First-principles data

formula	symmetry	case	theory	remark	highest zone-center phonon frequency [cm-1]
ZnPt2Si2	C2/m, #12	-	DFT-PBEsol	without LO-TO splitting	447
InAl2As3	I-4m2	on the lattice of InAl2P3	DFT-r2SCAN	without LO-TO splitting	417